Calculated properties

r2SCAN run on Y4RhCu2Zn (R-3m, #166) finished: ε″ (interband, 0.5 eV) = 68, ε″ (interband, 0.75 eV) = 51, ε″ (interband, 1 eV) = 24, ε″ (interband, 1.25 eV) = 15, ε″ (interband, 1.5 eV) = 10, ε″ (interband, 2 eV) = 8.5
r2SCAN run on Sr2ZnRhO5 (Cmc21) finished: calculated energy band gap = 0.2 eV
r²SCAN+U run on MgCo4P12O36 (P1, #1) finished: E_form = -2.2 eV/atom
r2SCAN run on HfCu5Al7 (Imm2, #44) finished: volume-normalized absorption cross section of a small nanosphere in water (400–700 nm) = 10 μm²/μm³, volume-normalized absorption cross section of a small nanosphere in water (700–1350 nm) = 4.0 μm²/μm³
r2SCAN run on La2Cu5Al5 (Pmmm, #47) finished: ε″ (interband, 3 eV) = 13, ε″ (interband, 5 eV) = 9.2
r²SCAN+U run on Mn2ScO4 (Imma) finished: stiffness matrix element C11 = 256 GPa, stiffness matrix element C12 = 88.6 GPa, stiffness matrix element C13 = 113 GPa, stiffness matrix element C22 = 271 GPa, stiffness matrix element C23 = 116 GPa, stiffness matrix element C33 = 178 GPa
r2SCAN run on Ti5Re4Rh (P4/mmm, #123) finished: average interband dielectric loss factor ε″ over the 800–2500 nm band = 43
r²SCAN+rVV10 run on NaLa6OsI12 (R-3, #148) finished: La–Os nearest-neighbor distance = 2.87 angstrom, Na–I nearest-neighbor distance = 3.19 angstrom, La–I nearest-neighbor distance = 3.22 angstrom
r²SCAN+U+rVV10 run on AgCu2CoF8 (C2) finished: E_form = -1.8 eV/atom
r2SCAN run on Al2CrS4 (P-1, #2) finished: Al–S nearest-neighbor distance = 2.36 angstrom, Cr–S nearest-neighbor distance = 2.44 angstrom
r2SCAN run on Mn2NiPd5 (I4/mmm) finished: free-carrier plasma energy without interband screening = 5.85 eV, solar energy absorption of an opaque layer = 37 %, luminous transmittance T_lum for a 10 nm thin film = 19 %, width of the hyperbolic region = 0.00 eV, average interband dielectric loss factor ε″ over the 800–2500 nm band = 26
r2SCAN run on Yb7Ni4InGe12 (P4/m) finished: N_4p(E_F) of Ge in states/(eV·Ge atom) = 0.35
r2SCAN run on Zr2AgGa2 (P4/mbm) finished: average Bader charge of Zr = 1.38 e, average Bader charge of Ag = -0.90 e, average Bader charge of Ga = -0.93 e
r²SCAN+U run on Mn3TeO8 (Cmc2_1, #36) finished: b-axis hole effective mass = 3.1 m₀, effective mass of holes in the a direction = 7.5 m₀, m_h* along c = 16 m₀
r2SCAN run on CdScIO6 (P-31c) finished: valence-band separation E_v1 − E_v2 = 0.03 eV
r²SCAN+rVV10 run on TiGeTe (P4/nmm, #129) finished: number of electrons in occupied 3d states per Ti atom = 2.9, normalized first moment of the occupied Ti 3d projected density of states about E_F = -2.10 eV, number of electrons in occupied 4s states per Ge atom = 1.4, normalized first moment of the occupied Ge 4s projected density of states about E_F = -8.93 eV, number of electrons in occupied 4p states per Ge atom = 2.8, number of electrons in occupied 5s states per Te atom = 1.8
r²SCAN+rVV10 run on AuSn2Bi (R3m, #160), Sn-119 Mossbauer data finished: average Mössbauer isomer shift (IS) referenced to CaSnO3 or SnO2 = 2.50 mm/s
r2SCAN run on LiCe4OS6 (P6_3mc, #186) finished: net magnetization = 0.2 Bohr magnetons per atom
HSE06 run on TlBa7(BO3)6 (R-3, #148) finished: calculated energy band gap = 0.0 eV
r²SCAN+rVV10 run on C3H5N7O2 (Cc, #9) finished: average Bader charge of C = 1.11 e, average Bader charge of H = 0.45 e, average Bader charge of O = -0.71 e, average Bader charge of N = -0.60 e
r2SCAN run on Ba2Au6GaGe (Immm) finished: free-carrier plasma energy without interband screening = 4.37 eV, position of the lowest plasmon resonance = 10.28 eV, plasmonic quality factor −ε_1/ε_2 at 633 nm = 0.45, solar energy absorption of an opaque layer = 41 %, luminous transmittance T_lum for a 10 nm thin film = 40 %, width of the hyperbolic region = 0.00 eV
r²SCAN+U run on MgNiP4O12 (C2/c, #15) finished: number of electrons in occupied 3d states per Ni atom = 8.2, centre of gravity of the occupied Ni 3d states with respect to the top of the valence band = -1.82 eV, number of electrons in occupied 3p states per P atom = 1.1, centre of gravity of the occupied P 3p states with respect to the top of the valence band = -5.98 eV, number of electrons in occupied 2p states per O atom = 5.1, centre of gravity of the occupied O 2p states with respect to the top of the valence band = -3.15 eV
r2SCAN run on LaYCuAg (P4mm, #99) finished: number of electrons in occupied 3d states per Cu atom = 9.7, normalized first moment of the occupied Cu 3d projected density of states about E_F = -3.07 eV, number of electrons in occupied 4d states per Ag atom = 9.7, normalized first moment of the occupied Ag 4d projected density of states about E_F = -5.18 eV
r2SCAN run on Pt3Au5 (Cmmm) finished: average Bader volume per Pt atom = 16.8 Å^3, average Bader volume per Au atom = 16.5 Å^3